Calculated properties

Compound & Space group & Case & Functional & Remark & Result \\
\hline
(001) Mg$_4$VO$_5$ surface & I4/m & t$_{film}$ = 8.5 Å & rMS-RPBEl & not the ground state & largest single-site spin moment (m$_{max}$) 2.639 μ_B \\
Ag$_3$Cu & P4/nmm & - & r2SCAN meta-GGA & - & lattice parameter a 2.892 angstrom; c-axis lattice parameter 15.15 angstrom \\